DFT results

r²SCAN+rVV10 predicts that Sr2Y2Se5 [Pnnm] has a magnetic moment of 0.00 μB per atom.
rev-vdW-DF2 gives AlSI [Pca2$_{1}$] a magnetic moment of 0.00 μB per atom.
r²SCAN predicts that Sr$_{3}$Sn [Pm$\bar{3}$m] has a magnetic moment of 0.00 μB per atom.
r²SCAN gives Zn$_{6}$Fe$_{10}$S$_{21}$ [P1] a magnetic moment of 0.00 μB per atom.
GGA-PBEsol predicts that Mg$_{3}$CrTi$_{2}$N$_{6}$ [P2/c] has a magnetic moment of 0.00 μB per atom.
r²SCAN predicts that BiRuO$_{4}$ [P2/c] has a magnetic moment of 0.00 μB per atom.
r²SCAN+U gives Mn$_{3}$Si$_{2}$O$_{10}$ [Pnnm] a magnetic moment of 0.20 μB per atom.
r²SCAN predicts that Cu$_{5}$RuO$_{4}$ [P$\bar{1}$] has a magnetic moment of 0.00 μB per atom.
r²SCAN predicts that V6InGa [P4/mmm] has a magnetic moment of 0.00 μB per atom.
r²SCAN gives W$_{2}$N$_{3}$ [P6$_{3}$22] a magnetic moment of 0.00 μB per atom.
r²SCAN+rVV10 gives GeNb$_{2}$O$_{7}$ [P1] a magnetic moment of 0.00 μB per atom.
r²SCAN+rVV10 gives ZrSn2O4 [P4/nmm] a magnetic moment of 0.00 μB per atom.